Computed values

We ran DFT (r2SCAN) on trigonal ordered ZnS0.5Te0.5 (No. 156) ((11-20) plane strained biaxially by +2.4%, remaining dimensions unchanged) (remark: without LO-TO splitting) and found that its highest zone-center phonon frequency is 309 cm-1.
When triclinic ordered KAlSe1.5S0.5 (No. 1) is calculated with DFT-LDA (remark: doubtful: it includes the strain energy of another functional's geometry), the energy of mixing from KAlS2 and KAlSe2 in the C2 structure is 4.238 meV/atom.
When orthorhombic RuTi3 (No. 71) is calculated with DFT (PBEsol), the density of states within about 0.2 eV of the Fermi level is 1.100 states/eV per atom, the mean Fermi velocity is 2.734 10⁵ m/s, the shear modulus (Hill average) is 77.92 GPa, the Young's modulus (Hill average) is 200.8 GPa, the Poisson's ratio (Hill average) is 0.289 and the longitudinal speed of sound in a polycrystal is 6.268 km/s.
We ran DFT (r2SCAN) on Na2MgPbSe4 (I-4) (at 1 GPa) and found that its volume is 28.4 Å³/atom.